compound  symmetry  method  bulk modulus [GPa]
Co2ZrGe2  I4/mmm  GGA-PBEsol  179
TaTe3  P21/m  rVV10  39
aluminum orthoniobate (AlNbO4)  C2/c  r²SCAN  229
Ti2Fe3Sb2  R3m  MACE-MPA-0 (machine-learned potential)  194
FeCoPt  P-6m2  EAM (force field)  235
FePdNi4  C2/m  MACE-MPA-0 (machine-learned potential)  191
RbNaPb2Sb2  Cm  PET-MAD-S 1.6 (machine-learned potential)  21
Zr2Pt2SnSi  R3m  HSE  158
Rh5CuAl6  Immm  GGA-PBEsol  197
Sc2Pb3Ge  Pm  GGA-PBEsol  67
SrSn2Se3  Pmc21  PET-OMAD-S (machine-learned potential)  39
Zr2Mo3Ge4  P21/c  GGA-PBEsol  185